First-principles data

Calculations on La2NiCu3Si4 in P-4m2 with r2SCAN yield a number of electrons in occupied 3d states per Cu atom of 9.7, an occupied Cu 3d band center relative to the Fermi level of -3.60 eV, a number of electrons in occupied 3p states per Si atom of 3.1 and an occupied Si 3p band center relative to the Fermi level of -3.21 eV.
Calculations on TiN with r2SCAN yield an average atomic basin volume of titanium from Bader analysis of 7.7 Å3 and an average atomic basin volume of nitrogen from Bader analysis of 11.3 Å3.